Calculated properties

Within HSEsol, an In atom occupying a Sb lattice site in monoclinic BaSbAs2 (C2/m) (1 in 8) is found to have an electronic DOS in a window of about ±0.4 eV centered on the Fermi energy of 0.116 states/eV per atom.
Within Hartree-Fock, monoclinic Al8IrCu7O16 (P2/m) (far pair) (remark: doubtful: it includes the strain energy of another functional's geometry) is found to have a pair interaction energy E_int (negative values indicate attraction) of 0.056 eV.
Within HSE, a S atom occupying a F lattice site (site 4 of 5) in monoclinic VZr2NaF11 (C2/m) (1 in 22) is found to have a calculated largest Eg near the Fermi energy of 2.531 eV, a calculated highest occupied to lowest unoccupied eigenvalue gap of 0.000 eV, a net spin magnetic moment per cell of 5 Bohr magnetons and a maximum site-projected spin moment of 2.333 Bohr magnetons.
tetragonal Sn2NiFeNb2 (I-42d) was studied in HSE, where its calculated band gap Eg equals 0.64 eV.
Within HSE, a neutral Co vacancy (next to 3 Co and 7 Zn) in monoclinic Zn7Co5Ca (C2) (26-atom cell) is found to have an electronic DOS in a window of about ±0.4 eV centered on the Fermi energy of 0.262 states/eV per atom, a spin polarisation near the Fermi level of 10.16 %, a net spin magnetic moment per cell of 14.87 Bohr magnetons and a maximum site-projected spin moment of 2.092 Bohr magnetons.
Within HSE, orthorhombic Al2BP3 (1 0 0) (Imm2) (3.6 Å film) is found to have an IP of 6.31 eV.
Within rev-vdW-DF2, monoclinic TaBa2N3 (0 0 1) (C2/c) (6.6 Å film) is found to have an IP of 3.54 eV.
Within r²SCAN, a neutral Hf-on-Zn antisite in HfNi2ZnAl4 (I4/mmm) (32-atom cell) is found to have an average outward breathing displacement of the defect's nearest neighbours of 0.047 Å and a maximum host-atom displacement of 0.136 Å.
Within HSE, a Ni atom occupying a Ru lattice site in tetragonal Ru2LaMgGe2 (P4mm) (1 in 8) is found to have an electronic DOS in a window of about ±0.4 eV centered on the Fermi energy of 0.342 states/eV per atom.
A Zn atom occupying an In lattice site (next to 3 As and 1 Sb) in tetragonal ordered InAs0.875Sb0.125 (I-42m) (1 in 16) was studied in HSE, where its calculated largest Eg near the Fermi energy equals 0.302 eV and its calculated highest occupied to lowest unoccupied eigenvalue gap equals 0.000 eV.
A neutral Si vacancy (site 5 of 6) in tetragonal Si11C (P-4m2) (48-atom cell, Si-rich) was studied in GGA-PBEsol, where its ΔEf equals 2.94 eV.
Within GGA-PBEsol, the (11-20) surface of TaMoN2 (P-3m1) (4.3 Å film) is found to have an electronic DOS in a window of about ±0.2 eV centered on the Fermi energy of 0.702 states/eV per atom.